DFT results

OH-terminated amorphous SiO2 (4.1 OH nm⁻²), reaction OH* + toluidine → C7H8N* + H2O (toluidine = p-toluidine), 1.45 nm² periodic slab, gas held at 10 Pa
functional: transition-state theory on HSE06-D3(BJ)//r2SCAN+rVV10
remark: r2SCAN+rVV10 missed its lab check on sticking probabilities; one patch of a glass that a learned potential made; the slab has a lower form
Arrhenius activation energy of the surface reaction starting from the adsorbed state at 250 °C: 1.67 eV
log10 of the rate constant from the adsorbed state in s⁻¹ at 250 °C: -4.0
common logarithm of the rate coefficient for the reverse process (per second) at 250 °C: 1.6
log10 of the reaction probability at 250 °C: -11.2

OH-terminated amorphous Al2O3 (7.2 OH nm⁻²), reaction [CHO2]* + Mo(CO)6 → [CHO2]Mo(CO)5* + CO at a full inhibitor layer of HCOOH (bound by HCOOH + OH* → CHO2* + H2O; 4.5 per nm²), 1.11 nm² periodic slab, gas held at 10 Pa
functional: transition-state theory on optB88-vdW//r2SCAN+rVV10
remark: not checked against measurements; one patch of a glass that a learned potential made; the slab has a lower form; with estimated vibrations
Arrhenius activation energy of the surface reaction starting from the adsorbed state at 250 °C: 1.28 eV
log10 of the rate constant from the adsorbed state in s⁻¹ at 250 °C: 0.4
common logarithm of the rate coefficient for the reverse process (per second) at 250 °C: 7.2
log10 of the reaction probability at 250 °C: -9.9

a-Si3N4 with 4.3 NH2/nm² and 4.3 NH/nm², reaction AlH3(NMe3) → AlH3* + NMe3 (AlH3(NMe3) = trihydrido(trimethylamine)aluminium), 1.16 nm² periodic slab, gas held at 10 Pa
functional: transition-state theory on ωB97M-V//r2SCAN+rVV10
remark: r2SCAN+rVV10 missed its lab check on sticking probabilities; its edge-sharing tetrahedra may be unusually reactive; one patch of a glass that a learned potential made; the saddle may be that of another motion; the slab has a lower form
Arrhenius activation energy of the surface reaction starting from the adsorbed state at 250 °C: 0.42 eV
log10 of the rate constant from the adsorbed state in s⁻¹ at 250 °C: 9.8
common logarithm of the rate coefficient for the reverse process (per second) at 250 °C: 10.2
log10 of the reaction probability at 250 °C: 0.0

clean ruthenium (0001) surface, reaction C6H6N* + H2 → aniline + H* at a full inhibitor layer of aniline (bound by aniline → C6H6N* + ½ H2; 1.9 per nm²), 1.57 nm² periodic slab, gas held at 10 Pa
functional: transition-state theory on rev-vdW-DF2//r2SCAN+rVV10
remark: r2SCAN+rVV10 missed its lab check on layers' densities and losses
Arrhenius activation energy of the surface reaction starting from the adsorbed state at 250 °C: 0.27 eV
log10 of the rate constant from the adsorbed state in s⁻¹ at 250 °C: 9.9
common logarithm of the rate coefficient for the reverse process (per second) at 250 °C: 6.8
activation energy from the local Arrhenius slope for gaseous product desorption at 250 °C: 2.40 eV
250 °C desorption rate constant of the gaseous product, as log10(k/s⁻¹): -4.2
log10 of the reaction probability at 250 °C: -13.0

clean tungsten (110) surface, reaction [C4H10O3P]H* + Hf(MeCp)2Me(OMe) → [C4H10O3P]Hf(MeCp)2(OMe)* + CH4 (Hf(MeCp)2Me(OMe) = methoxo(methyl)bis(methylcyclopentadienyl)hafnium) at a full inhibitor layer of butylphosphonic acid (bound by BuPO3H2 → PC4H10O3* + ½ H2; 5.4 per nm²), less one molecule per cell,, 1.48 nm² periodic slab, gas held at 10 Pa
functional: transition-state theory on rev-vdW-DF2//r2SCAN+rVV10
remark: not checked against measurements; the reference layer relaxed to a lower form; with estimated vibrations
Arrhenius activation energy of the surface reaction starting from the adsorbed state at 250 °C: 1.42 eV
log10 of the rate constant from the adsorbed state in s⁻¹ at 250 °C: -3.9
log10 of the reaction probability at 250 °C: -18.2